Calculated properties

In₃As₂S (P3̄m1, #164) was studied in LDA, where its formation energy equals -0.3 eV per atom.